DFT results

When the Fe2Co(001) surface (#69) (5.9 Å film) is calculated with PET-OMat-S (machine-learned potential), the surface energy σ is 2.54 J/m^2.
When B at the Ge position (BGe) in ordered Sn0.5Ge0.5O2 (#65) (1 in 8) is calculated with r2SCAN, the substitution energy E_sub is 2.74 eV.
When a (100)-cut slab of Ba3Al2GeSi (about 11 Å thick (on the ordered crystal's own axes)) is calculated with vdW-DF2, the electronic DOS in a window of about ±0.2 eV centered on the Fermi energy is 0.881 states/eV per atom.
We ran rMS-RPBEl on the ZrIrAs(11-20) surface (#187) (10.8 Å film) and found that its work function is 3.91 eV.
When Rb4SSe (R-3m) is calculated with PBEsol+D3 (remark: doubtful), the hole effective mass (harmonic mean over directions) is 3.004 m_0.
When the neutral Li interstitial (Li_i) in ordered Mg0.125Zn0.875S0.5Se0.5 (#156) (48-atom cell, from the pure elements) is calculated with r2SCAN, the ΔEf is 1.01 eV.
When Zr4Ta2Si5 (#12) is calculated with LDA, the electronic DOS in a window of about ±0.4 eV centered on the Fermi energy is 0.469 states/eV per atom.
We ran PBEsol on Ba at the K position (BaK) (7-fold site) in K2HSBr (#11) (1 in 12) and found that its cell parameter a is 6.554 Å, its b is 4.763 Å, its cell length c is 8.962 Å, its average of the 7 shortest interatomic distances from the doping site is 3.171 Å and its per-atom volume change ΔV/V0 is 1.184 %.